First-principles data

Ti3Fe4P4 in Immm
functional: r2SCAN meta-GGA
logarithmic volume derivative of the magnetic moment: 8.02
B: 159 GPa

Sc4GaS2 in Cmcm
functional: r2SCAN meta-GGA
average interband contribution to Im(ε) in the 800–2500 nm range: 25

Cu6OF11 in P1
functional: r2SCAN meta-GGA
distance between the nearest copper and oxygen atoms: 1.83 Å
distance between the nearest copper and fluorine atoms: 1.89 Å

TlMnICl2 in P21/m
functional: r²SCAN+U+rVV10
6s orbital population per Tl atom (occupied states): 2.0
occupied Tl 6s band center relative to the valence band maximum: -3.49 eV
6p orbital population per Tl atom (occupied states): 0.8
3d orbital population per Mn atom (occupied states): 5.2
occupied Mn 3d band center relative to the valence band maximum: -3.22 eV
5p orbital population per I atom (occupied states): 5.4